DFT results

Q: What does DFT (LDA) give for wurtzite AlN co-doped with Sr (12.5% of cation sites) and Zr (12.5% of cation sites) (zero stress, single Al36Sr6Zr6N48 SQS, homogeneous polarization switching via the nonpolar h-BN-like phase) (remark: not checked against measurements)?
A: The polarization reversal barrier is 167.4 meV per formula unit, the energy difference between the reversed and initial states at fixed dopant positions is -15.2 meV per formula unit and the P_sp (half the switching charge along c) is 118.5 μC cm⁻².

Q: What does HSE06 on r2SCAN+rVV10 geometries give for wurtzite AlN with Zn on 8.33% of the cation sites and Ti on 8.33% of the cation sites ((0001) film at +2% biaxial strain, one quasi-random Al40Zn4Ti4N48 cell, lowest unconstrained path found for polarization reversal in 48 formula units) (remark: not checked against measurements)?
A: The polarization reversal barrier is 70.1 meV per formula unit.

Q: What does DFT-PBEsol give for Pca2₁ ZrO2 with 6.25% Sn on the cation sites ((111) layer, -2% biaxial strain, one quasi-random Zr30Sn2O64 structure, lowest polarization-inversion path found with no constraint on the path, 32 formula units) (remark: not checked against measurements)?
A: The polarization reversal barrier is 21.9 meV per formula unit.

Q: What does DFT-r2SCAN give for orthorhombic HfO2 (Pca21, No. 29) with 12.5% of its cations replaced by Y, one (001) cation plane being filled before the adjacent one is started, and 3.12% of its O sites left vacant to balance the charge (free of stress, Hf28Y4O62 per cell, coherent 180° polarization switching through the tetragonal (t) phase) (remark: not checked against measurements; a more distorted form of the stress-free polar phase is lower)?
A: The polarization reversal barrier is 36.4 meV per formula unit and the energy difference between the reversed and initial states at fixed dopant positions is 10.8 meV per formula unit.

Q: What does DFT (LDA) give for polar orthorhombic (Pca21) Hf0.5Zr0.5O2 with Ba on 6.25% of the cation sites and compensating vacancies on 3.12% of the O sites ((001) film at +2% biaxial strain, one quasi-random Hf15Zr15Ba2O62 cell, lowest unconstrained path found for polarization reversal in 32 formula units) (remark: not checked against measurements)?
A: The polarization reversal barrier is 38.2 meV per formula unit.

Task: estimate the DFT-PBEsol result for wurtzite GaN co-doped with Li (4.17% of cation sites) and Si (8.33% of cation sites) (0 GPa, one Ga42Si4Li2N48 quasirandom supercell, lowest of the unconstrained ferroelectric switching paths found, 48 formula units) (remark: not checked against measurements).
Answer: polarization reversal barrier 103.1 meV per formula unit

Q: What does DFT-PBEsol give for wurtzite AlN co-doped with Li (12.5% of cation sites) and P (12.5% of cation sites) (zero stress, single Al36Li6P6N48 SQS, homogeneous polarization switching via the nonpolar h-BN-like phase) (remark: not checked against measurements)?
A: The polarization reversal barrier is 118.0 meV per formula unit, the energy difference between the reversed and initial states at fixed dopant positions is -50.7 meV per formula unit and the P_sp (half the switching charge along c) is 129.6 μC cm⁻².

Q: What does HSE06 on r2SCAN+rVV10 geometries give for Pca2₁ HfO2 with Mg on 6.25% and Nb on 12.5% of the cation sites (cell relaxed to zero stress, single Hf26Nb4Mg2O64 SQS, all units switched together through Pbcm, oxygen penetrating the cation planes) (remark: not checked against measurements)?
A: The polarization reversal barrier is 186.2 meV per formula unit.

Task: estimate the DFT-r2SCAN result for polar orthorhombic (Pca21) Hf0.5Zr0.5O2 with Sr on 3.12% of the cation sites and compensating vacancies on 1.56% of the O sites ((111) layer under equibiaxial strain of -2%, one Zr16Hf15SrO63 special quasi-random cell, domain-wall-free switching with interchange of spacer and polar sublayers) (remark: not checked against measurements).
Answer: polarization reversal barrier 42.2 meV per formula unit, energy difference between the reversed and initial states at fixed dopant positions 28.3 meV per formula unit and P_sp (half the switching charge along c) 49.3 μC cm⁻²

Q: What does DFT (LDA) give for polar orthorhombic (Pca21) HfO2 with La on 6.25% of the cation sites and P on 6.25% of the cation sites (stress-free, one quasi-random Hf28La2P2O64 cell, uniform polarization reversal through the tetragonal structure) (remark: not checked against measurements; the polar phase is strongly distorted; the tetragonal structure is no minimum here, so the path may pass by others)?
A: The polarization reversal barrier is 40.7 meV per formula unit, the energy difference between the reversed and initial states at fixed dopant positions is -22.5 meV per formula unit and the P_sp (half the switching charge along c) is 38.1 μC cm⁻².

Q: What does DFT-PBEsol give for wurtzite AlN with In on 4.17% of the cation sites and Y on 4.17% of the cation sites (stress-free, one quasi-random Al44In2Y2N48 cell, lowest unconstrained path found for polarization reversal in 48 formula units) (remark: not checked against measurements)?
A: The polarization reversal barrier is 80.0 meV per formula unit.

Task: estimate the r2SCAN+rVV10 result for polar orthorhombic (Pca21) HfO2 with Y on 6.25% of the cation sites and compensating vacancies on 1.56% of the O sites ((111) film with ε_xx = ε_yy = -3% in the film plane, one Hf30Y2O63 SQS supercell, all polar units switched together via the tetragonal phase) (remark: not checked against measurements).
Answer: polarization reversal barrier 42.0 meV per formula unit, energy difference between the reversed and initial states at fixed dopant positions 21.0 meV per formula unit, P_sp (half the switching charge along c) 52.8 μC cm⁻² and out-of-plane component of the spontaneous polarization (P_s) 31.8 μC cm⁻²